Simulation summary

## BaSm2NiO5 (space group Immm)
HSE results
remark: 4f levels left out
calculated band gap: 3.6 eV

## MnAu12Zn3 (space group P-6m2)
r²SCAN results
mean Mn Bader volume: 11.1 Å^3
mean Au Bader volume: 18.5 Å^3
mean Zn Bader volume: 11.5 Å^3

## NaUI4Cl2 (space group C2)
r2SCAN+U results
splitting between the top valence band and the next same-spin band: 0.01 eV

## Y2Ag2Al (space group Immm)
r²SCAN results
real part of the dielectric function at 633 nm: -11
imaginary part of the relative permittivity at 633 nm: 11